2H-LiTaSe2 / DFT (r2SCAN) / shear modulus: 52.9 GPa / Young's modulus: 129 GPa
Mn2Fe3B4 in Immm / DFT (r2SCAN) / shear modulus: 151.1 GPa / Young's modulus: 362 GPa
rhombohedral barium titanate / r²SCAN+rVV10 / shear modulus: 55 GPa / Young's modulus: 143 GPa [experiment: BaTiO3 (P4mm): Young's modulus 110 GPa (ceramic, poled); BaTiO3 (tetragonal, P4mm): shear modulus 67 GPa (polycrystal, 293 K, isotropic average from single-crystal data)]
TmMgZn4 in F-43m / DFT (r2SCAN) / shear modulus: 38.4 GPa / Young's modulus: 98.9 GPa